Calculated properties

When the (001) facet of Ba2MgO3 (C2/c, monoclinic) (12.5 Å film) is calculated with r2SCAN+D3(BJ), the ionization energy is 4.29 eV.
We ran r2SCAN+D3(BJ)-ATM on the (001) facet of MoO6Sc2 (P42/mnm, tetragonal) (9.3 Å film) and found that its ionization energy is 4.84 eV.